DFT results

At the rev-vdW-DF2 level, Si(CH3)(N(C(CH3)(NCH(CH3)2))(CH(CH3)2)) adsorbed on Cu(111) shows a total net Bader charge summed over the adsorbate atoms of 0.19 e, an adsorbate-induced work function change, one adsorbate per 1.41 nm² of -1.25 eV and a highest harmonic vibrational frequency of the adsorbate of 3086 cm⁻¹. At the DFT (r2SCAN) level, an extra In atom in organosilicate glass (SiCOH) with one methyl group to three Si (charge 0, mean over cells' lowest sites) (remark: not checked against measurements; the glass is a bond-switching model) shows an E_sol (ref. bulk In) of 2.11 eV and an E_sol (ref. free In atom) of -0.29 eV. According to HSE06 on r²SCAN geometries, an O atom (bonded to 4 In at 2.12 to 2.37 Å) in In-Ga-Zn oxide (amorphous, 4:2:3 metal atomic ratio) (sample 1, generated by quenching, no defect introduced) (remark: such values missed their lab check; a learned potential made the glass) has an electric quadrupole coupling constant C_Q of the O-17 nucleus of -2.01 MHz. According to DFT (r2SCAN), a Zn atom (bonded to 4 O; 3.35 Å from the defect) at an O vacancy holding one H (charge +1; as H on metal; the missing O was bonded to 3 Ga; nearest metals Ga at 1.7 Å, Ga at 1.9 Å, Ga at 2.0 Å, Zn at 3.5 Å and Zn at 3.5 Å) in In-Ga-Zn oxide (amorphous, 1:3:2 metal atomic ratio) (remark: such values missed their lab check; a learned potential made the glass) has a C_Q(⁶⁷Zn) of 18.4 MHz and a quadrupolar asymmetry of 0.71. According to rev-vdW-DF2, the dissociation of adsorbed Co(NO) into adsorbed Co and adsorbed NO on the Si-terminated CoSi₂(111) surface (remark: this method missed its lab check; an earlier saddle may be higher) has an Ea from the adsorbed reactant of 1.52 eV. According to DFT-PBEsol, Ti5 on S-deficient monolayer MoS₂ (freestanding, one S vacancy per 16 top S sites) (no chemical reaction with the support) (remark: the same calculation in r2SCAN+rVV10 missed its lab check; rests on an intact structure that is metastable against reacting with the surface; the flat form isn't level) has an energy of the heaped or upright form less the flat-lying form of 1.05 eV. According to r²SCAN+rVV10, (In,Ta)-codoped ZrO₂ in the non-polar Pbcn phase, with In on 12.5% and Ta on 12.5% of cation sites (cell and ions relaxed to zero stress, single Zr₂₄In₄Ta₄O₆₄ SQS cell) has an average effective coordination number of In of 5.8, a mean bond distance of In to its bonded neighbours of 2.152 Å, an average effective coordination number of Zr of 5.7, a mean bond distance of Zr to its bonded neighbours of 2.093 Å, an average effective coordination number of Ta of 5.6 and a mean bond distance of Ta to its bonded neighbours of 1.980 Å. According to rev-vdW-DF2, HF_ads → F_ads + H_ads on the (111) surface of rhodium (remark: not checked against measurements) has a reaction energy for separately adsorbed reactants and products of -0.21 eV.